| formula | case | theory | remark | result |
|---|---|---|---|---|
| an N vacancy in a stack of amorphous HfO2 between TiN(001) electrodes | in the electrode's outer plane at interface 1, at a site bonded to 5 Ti, 8.6×10¹³ per cm² | DFT-PBEsol | one site in one model; not checked against measurements | defect formation energy at the electrode Fermi level, referenced to N<sub>2</sub> molecules 2.56 eV |
| an O vacancy in a stack of amorphous HfO2 between TaN(001) electrodes | 3.8 Å from the electrode's outer plane at interface 1, in the amorphous HfO2, at a site bonded to 3 Hf, 8.0×10¹³ per cm² | LAK | one site in one model; not checked against measurements | defect formation energy at the electrode Fermi level, referenced to O<sub>2</sub> molecules 5.97 eV; scavenging energy for moving this site's O to an interstitial site inside the electrode (negative = favourable) 4.86 eV; energy change on transferring O from this site to a pre-existing N vacancy in the gate metal (negative if favorable) 4.57 eV; segregation energy of this site's O to the nearer interface (negative = segregation favored) 0.69 eV |
| interstitial Cl in an amorphous SiO<sub>2</sub> stack with Mo(110) electrodes on both sides and 1.8 extra O per nm² | 1.9 Å from the electrode's outer plane at interface 1, 8.9×10¹³ per cm² | DFT-PBEsol | one site in one model; not checked against measurements | defect formation energy at the electrode Fermi level, referenced to Cl<sub>2</sub> molecules -2.83 eV |
| Ru vacancy in a stack of amorphous HfO2 between Ru(0001) electrodes | in the electrode's outer plane at interface 1, at a site bonded to 1 Hf + 9 Ru, 10.5×10¹³ per cm² | LAK | one site in one model; not checked against measurements | formation energy at the electrode's Fermi level (against hcp Ru) 1.25 eV |